First-principles data

Sr2Al2Si3 (C2/m), (100) surface; r2SCAN meta-GGA; surface energy: 0.73 J/m2
YTa2N4 (Pnma), (101) surface; r2SCAN meta-GGA; surface energy: 1.74 J/m2
antifluorite beryllium carbide, (111) slab; r2SCAN meta-GGA; surface energy: 1.52 J/m2
WC-type ZrSe, (101̄1) slab; r2SCAN meta-GGA; surface energy: 1.41 J/m2
Hg2SiF5 (Cm), (111) surface; r2SCAN+rVV10; surface energy: 0.29 J/m2
Ta₂GeC (P6₃/mmc), (101̄1) slab; r2SCAN meta-GGA; surface energy: 2.23 J/m2
CaPtIn₂ (Cmcm), (130) slab; r2SCAN meta-GGA; surface energy: 0.87 J/m2
ZrOsSi (Pnma), (100) slab; r2SCAN meta-GGA; surface energy: 2.44 J/m2
Ag2InAlSe2S2 (C2), (11-1) surface; r2SCAN meta-GGA; surface energy: 0.40 J/m2
TlAgS (Pnma), (210) slab; r2SCAN meta-GGA; surface energy: 0.29 J/m2
KTaO(P2O7) (P21/c), (001) surface; r2SCAN meta-GGA; surface energy: 0.34 J/m2
ZrFe₃Si₂ (P6/mmm), (213̄1) slab; r2SCAN meta-GGA; surface energy: 2.24 J/m2